DFT-r2SCAN run on Ca2Co17 [R-3m] finished: average Ca Bader charge = 1.34 e, average Co Bader charge = -0.16 e
DFT-r2SCAN run on La3PdPt2In3 [P-62m] finished: average La Bader charge = 1.50 e, average Pd Bader charge = -1.10 e, average Pt Bader charge = -1.63 e, average In Bader charge = -0.05 e
r2SCAN+rVV10 run on Li2HgGa2Br6 [P-1] finished: average Li Bader charge = 0.91 e, average Hg Bader charge = -0.03 e, average Ga Bader charge = 1.00 e, average Br Bader charge = -0.63 e
r2SCAN+rVV10 run on LiGa4AlTe8 [P-42m] finished: average Li Bader charge = 0.87 e, average Ga Bader charge = 0.70 e, average Al Bader charge = 1.96 e, average Te Bader charge = -0.70 e
DFT-r2SCAN run on BaNiPdGe2 [I-4m2] finished: average Ba Bader charge = 1.32 e, average Ni Bader charge = -0.21 e, average Pd Bader charge = -0.63 e, average Ge Bader charge = -0.24 e
r2SCAN+U run on NaCaCeBr6 [P-31c] finished: average Na Bader charge = 0.90 e, average Ca Bader charge = 1.57 e, average Ce Bader charge = 2.00 e, average Br Bader charge = -0.74 e
DFT-r2SCAN run on Mg2PdPt5 [Pbam] finished: average Mg Bader charge = 1.66 e, average Pd Bader charge = -0.31 e, average Pt Bader charge = -0.60 e
DFT-r2SCAN run on VO(PO4) [C2/c] finished: average V Bader charge = 2.46 e, average P Bader charge = 3.90 e, average O Bader charge = -1.27 e
DFT-r2SCAN run on Ba3Sr3AgZn2 [P-62m] finished: average Ba Bader charge = 0.94 e, average Sr Bader charge = 1.00 e, average Ag Bader charge = -2.22 e, average Zn Bader charge = -1.80 e
r2SCAN+U run on Ca3Cu2O4Cl2 [I4/mmm] finished: average Ca Bader charge = 1.59 e, average Cu Bader charge = 1.06 e, average O Bader charge = -1.32 e, average Cl Bader charge = -0.82 e
DFT-r2SCAN run on Y3Mg2Pd2CuAl [Amm2] finished: average Y Bader charge = 1.59 e, average Mg Bader charge = 1.29 e, average Pd Bader charge = -2.45 e, average Cu Bader charge = -2.67 e, average Al Bader charge = 0.21 e
r2SCAN+rVV10 run on Ca3Y3MgSe8 [R-3m] finished: average Ca Bader charge = 1.47 e, average Y Bader charge = 1.90 e, average Mg Bader charge = 1.69 e, average Se Bader charge = -1.48 e
DFT-r2SCAN run on Sc3Ga4Al2 [C2/m] finished: average Sc Bader charge = 1.39 e, average Ga Bader charge = -1.43 e, average Al Bader charge = 0.77 e
r2SCAN+rVV10 run on La6Sb5Te [C2/m] finished: average La Bader charge = 1.59 e, average Sb Bader charge = -1.64 e, average Te Bader charge = -1.34 e
DFT-r2SCAN run on NaGd(SeO4)2 [P-1] finished: average Na Bader charge = 0.91 e, average Gd Bader charge = 2.31 e, average Se Bader charge = 2.99 e, average O Bader charge = -1.15 e
r2SCAN+rVV10 run on CH3CoNa3O7P2 [P2_1/m] finished: average Na Bader charge = 0.88 e, average Co Bader charge = 1.40 e, average H Bader charge = 0.22 e, average C Bader charge = -1.32 e, average P Bader charge = 3.67 e, average O Bader charge = -1.53 e
r2SCAN+rVV10 run on Rb4Ag2BiAs [Amm2] finished: average Rb Bader charge = 0.72 e, average Ag Bader charge = -0.30 e, average Bi Bader charge = -1.08 e, average As Bader charge = -1.19 e
r2SCAN+rVV10 run on Cr3Se4 [P-3m1] finished: average Cr Bader charge = 1.17 e, average Se Bader charge = -0.88 e
DFT-r2SCAN run on YMg4S5 [I4/mmm] finished: average Y Bader charge = 1.74 e, average Mg Bader charge = 1.71 e, average S Bader charge = -1.72 e
DFT-r2SCAN run on Ba4CaNb3O12 [Im-3m] finished: average Ba Bader charge = 1.59 e, average Ca Bader charge = 1.54 e, average Nb Bader charge = 2.71 e, average O Bader charge = -1.34 e
r2SCAN+rVV10 run on Na3USb3Se8 [R-3m] finished: average Na Bader charge = 0.85 e, average U Bader charge = 1.95 e, average Sb Bader charge = 1.09 e, average Se Bader charge = -0.97 e
DFT-r2SCAN run on Cs3K2CeF9 [P-3m1] finished: average Cs Bader charge = 0.91 e, average K Bader charge = 0.88 e, average Ce Bader charge = 2.61 e, average F Bader charge = -0.79 e
r2SCAN+rVV10 run on CsRb2Sb2Cl9 [P-3m1] finished: average Cs Bader charge = 0.89 e, average Rb Bader charge = 0.90 e, average Sb Bader charge = 1.67 e, average Cl Bader charge = -0.67 e
DFT-r2SCAN run on Mg2Au3Ga2 [C2/m] finished: average Mg Bader charge = 1.59 e, average Au Bader charge = -1.31 e, average Ga Bader charge = 0.37 e
r2SCAN+rVV10 run on C10H6Br2Cl2CuI2N2 [C2/c] finished: average Cl Bader charge = -0.63 e
DFT-r2SCAN run on Zr3CoAl3Si2 [P-62m] finished: average Zr Bader charge = 1.38 e, average Co Bader charge = -3.21 e, average Al Bader charge = 1.31 e, average Si Bader charge = -2.43 e
DFT-r2SCAN run on RbK3O2 [P-4m2] finished: average Rb Bader charge = 0.74 e, average K Bader charge = 0.77 e, average O Bader charge = -1.53 e
DFT-r2SCAN run on Ti4MoNi3 [Pmmm] finished: average Ti Bader charge = 1.25 e, average Mo Bader charge = -1.14 e, average Ni Bader charge = -1.29 e
DFT-r2SCAN run on ZrGe (zirconium monogermanide) [Fm-3m] finished: average Zr Bader charge = 1.55 e, average Ge Bader charge = -1.55 e
r2SCAN+rVV10 run on Cr2S2IBr [Pmm2] finished: average Cr Bader charge = 1.39 e, average S Bader charge = -0.92 e, average I Bader charge = -0.39 e, average Br Bader charge = -0.54 e
DFT-r2SCAN run on BaPdIn3 [I4mm] finished: average Ba Bader charge = 1.26 e, average Pd Bader charge = -0.95 e, average In Bader charge = -0.10 e
r2SCAN+rVV10 run on TaNi2Te2Se [P2_1/m] finished: average Ni Bader charge = -0.07 e, average Ta Bader charge = 1.44 e, average Te Bader charge = -0.36 e, average Se Bader charge = -0.58 e